Simulation summary

| compound | symmetry | case | method | volume [Å³/atom] |
|---|---|---|---|---|
| In5AlN6 | Cm | +0.75% uniaxial strain along [100] | GFN1-xTB (tight binding) | 16.5 |